## HgMn (space group Pm3̄m, #221), on the lattice of MnZn
PET-OMat-S (machine-learned potential) results
stiffness matrix element C11: 359.8 GPa
stiffness matrix element C12: 369.5 GPa
stiffness matrix element C44: 173.3 GPa

## TiHfPb₂O₆ (space group Fm3̄m, #225)
r²SCAN results
computed electronic band gap: 2.82 eV